First-principles data

We ran SOGGA on ScPt5Pd2 [I4/mmm] and found that its density of states N(E) averaged over approximately E$_F$ ± 0.4 eV is 0.920 states/eV per atom.

When L12 TiPt$_3$ [Pm-3m, #221] is calculated with TM (remark: doubtful: the average over energy may be far from the value at the Fermi level itself, and can even change the other way), the density of states N(E) averaged over approximately E$_F$ ± 0.4 eV is 0.704 states/eV per atom.